When zinc-blende BeSe (carriers: holes) is calculated with PBEsol, with the gap widened to HSE06's, the ε_∞ (scissor-corrected to the HSE06 gap) is 5.5 and the total (electronic + ionic) dielectric constant with the gap shifted to that of HSE06 is 7.2. We ran hybrid DFT (HSE06) on rhombohedral Tl₃OCl in R3̄ and found that its ΔH_f is -0.60 eV per atom. We ran DFT (r2SCAN) on Mg3Pt3SnSb2 in Imm2 and found that its net magnetic moment μ is 0.00 μ_B/atom. When Cs2AgI in Fm-3m is calculated with r²SCAN+rVV10, the net magnetic moment μ is 0.00 μ_B/atom.